Calculations on Fe2Pt3Mn3 (P-4m2) with PBE (remark: not the ground state) yield a ΔHf of -0.10 eV/atom.
Calculations on SbGaSe2Te (R3m) with LDA (remark: doubtful: it includes the strain energy of another functional's geometry) yield a ΔHf of -0.25 eV/atom.
Calculations on Tl2Te5 (#87) with PET-OMAD-S (machine-learned potential) yield an average volume per atom of 33.9 A^3/atom.
With PBEsol, we obtain for AlInO3 (#194) (under biaxial strain of +1% in the (0001) plane, other dimensions fixed) a lowest optical phonon frequency at Γ (imaginary shown as negative) of 90.83 cm-1, a direction-averaged optical dielectric constant of 4.007, a directionally averaged long-wavelength refractive index of 2.002 and a Δn (ne − no) of -0.053.